ZrAu6Ag [C2/m], neutral Zr vacancy, 32-atom cell
functional: r²SCAN
mean outward shift of the defect site's first shell of neighbours: -0.047 Å
largest shift of a host atom: 0.073 Å

CdS<sub>6</sub>Se<sub>2</sub>Zn<sub>7</sub> [Cm, no. 8], I<sub>S</sub> (site 1 of 6), sublattice concentration 1/12
functional: r²SCAN
lattice constant a: 26.83 Å
lattice constant b: 3.925 Å
lattice constant c: 6.797 Å
change in volume per atom: 3.316 %

Y-Ni-Cu compound YNi<sub>2</sub>Cu<sub>4</sub> [I4/mmm, no. 139], (101) surface, t<sub>film</sub> = 11.3 Å
functional: HSE12s+SOC
work function: 4.41 eV

Au-Ag compound AuAg<sub>2</sub> [Immm, no. 71], (100) surface, t<sub>film</sub> = 8.5 Å
functional: GGA-PBEsol
surface energy: 1.23 J/m²

Mg-Zr-In compound MgZr<sub>5</sub>In<sub>6</sub> [P-1, no. 2], neutral In<sub>i</sub>, 24 atoms/cell
functional: r²SCAN
largest shift of a host atom: 2.309 Å

TaNb2Mo5 [I4/mmm], (100) surface, 9.0 Å film
functional: HSE12s
work function: 4.51 eV

HgTlCl [P4/nmm], (100) surface, 6.5 Å film
functional: TASK
ionization energy: 5.82 eV

Pt-Au-Cu compound PtAu<sub>4</sub>Cu<sub>5</sub> [P4/mmm, no. 123]
functional: SCAN+rVV10
density of states within about 0.2 eV of the Fermi level: 0.308 states/eV per atom

Sr-Pt-Ga compound SrPt<sub>4</sub>Ga<sub>2</sub> [P4<sub>2</sub>/mnm, no. 136]
functional: r2SCAN+SOC
density of states within about 0.4 eV of the Fermi level: 0.375 states/eV per atom

Zr-In-Al compound Zr<sub>2</sub>InAl [I-4m2, no. 119], Ti<sub>Zr</sub> (site 1 of 2), sublattice concentration 1/18
functional: HISS
density of states within about 0.4 eV of the Fermi level: 0.345 states/eV per atom

silver copper indium selenide (AgCuIn<sub>2</sub>Se<sub>4</sub>) [I-42m, no. 121]
functional: r²SCAN
lattice constant a: 5.952 Å
lattice constant c: 11.84 Å

sodium copper arsenide (Na<sub>2</sub>CuAs) [Cmcm, no. 63], neutral V<sub>Cu</sub>, 32 atoms/cell
functional: GGA-PBEsol
remark: doubtful
net spin moment of the cell: 0.206 μB
largest spin moment on one atom: 0.025 μB

MoCrAsP3 [Cm]
functional: r²SCAN
calculated band gap: 0.00 eV

Pd-Au-Mg compound Pd<sub>3</sub>Au<sub>2</sub>Mg [Cmmm, no. 65]
functional: GGA-PBEsol
volume: 15.6 Å³ per atom

PtNi2Si4 [R-3m], (11-20) surface, 3.7 Å film
functional: HSE
remark: doubtful
density of states within about 0.2 eV of the Fermi level: 0.424 states/eV per atom

Mg-Rh-Pt compound Mg<sub>3</sub>RhPt<sub>2</sub> [P-3m1, no. 164], (10-10) surface, t<sub>film</sub> = 3.8 Å
functional: LDA
work function: 3.71 eV